DFT results

Task: estimate the PBEsol+DMFT result for a NiCaAsN(100) slab [P4/nmm, no. 129] (5.5 Å thick layer).
Answer: largest long-lived d-shell local moment in the paramagnetic state 0.025 Bohr magnetons, maximum instantaneous local moment of a d shell 0.701 Bohr magnetons and effective mass enhancement 1.023

Task: estimate the DFT-r2SCAN result for the (100) surface of HfTi2N [Cmmm] (6.8 Å film).
Answer: work function 4.17 eV

Q: What does r2SCAN+SOC give for Y2Ir4NiGa3 [C222]?
A: The density of states within about 0.4 eV of the Fermi energy is 0.629 states/eV per atom.

Task: estimate the DFT-HSE06 result for a Zn5SeTe4(010) slab [Cm, no. 8] (6.4 Å thick layer).
Answer: ionization potential 5.83 eV

Task: estimate the DFT-r2SCAN result for an iron dopant on a cobalt site (Fe_Co) in francium cobalt fluoride (FrCoF3) [P63/mmc, no. 194] (on 1 of 6 sublattice sites).
Answer: total magnetic moment per cell 19 Bohr magnetons

Q: What does DFT-PBEsol give for a NaPSe3(010) slab [C2/m, no. 12] (7.7 Å thick layer)?
A: The surface energy per unit area is 0.20 J/m2.

Q: What does PBEsol+DMFT give for a (10-10) slab of manganese iron arsenide (MnFeAs) [P-62m, no. 189] (5.4 Å thick layer)?
A: The largest long-lived d-shell local moment in the paramagnetic state is 3.576 Bohr magnetons and the maximum instantaneous local moment of a d shell is 3.714 Bohr magnetons.

Q: What does MACE-MPA-0 (machine-learned potential) give for intermetallic LaCuIn [P-62m, no. 189]?
A: The frequency of the lowest Γ-point optical mode (negative values denote imaginary frequencies) is 64.44 1/cm.

Task: estimate the DFT-HSE06 result for a germanium dopant on an indium site (Ge_In) in a sheet of InSbO3 (on 1 of 6 sublattice sites).
Answer: electron affinity 2.45 eV

Q: What does DFT-PBEsol give for the (101) surface of Hf4CuP [P4/mcc] (4.0 Å film)?
A: The surface energy per unit area is 1.97 J/m2.

Q: What does DFT-r2SCAN give for an intermetallic SrPtZn(11-20) slab [P-6m2, no. 187] (4.3 Å thick layer)?
A: The work function is 2.93 eV.

Task: estimate the DFT-r2SCAN result for a neutral Sc interstitial in CaSc2In9 [P4/mmm] (24-atom cell).
Answer: density of states within about 0.4 eV of the Fermi energy 0.454 states/eV per atom

Q: What does DFT (LDA) give for a neutral zirconium vacancy (V_Zr) (14-fold site) in intermetallic Zr6CoSn2 [P-62m, no. 189] (relative to the pure elements, supercell of 27 atoms) (remark: doubtful: it includes the strain energy of another functional's geometry)?
A: The defect formation energy is 3.49 eV.

Q: What does r2SCAN+SOC give for a (0001) slab of gold gallium antimonide (Au2Ga2Sb) [P63/mmc, no. 194] (19.2 Å thick layer)?
A: The work function is 4.23 eV.

Q: What does PET-MAD-S 1.6 (machine-learned potential) give for intermetallic MgCdPt4Ga2 [Cmmm, no. 65] (remark: doubtful: the cell is unstable against strain in DFT)?
A: The K_0 is 155 GPa.

Q: What does PBEsol+DMFT give for intermetallic Y2MnPt3Al4 [C222, no. 21]?
A: The largest long-lived d-shell local moment in the paramagnetic state is 3.246 Bohr magnetons and the maximum instantaneous local moment of a d shell is 3.452 Bohr magnetons.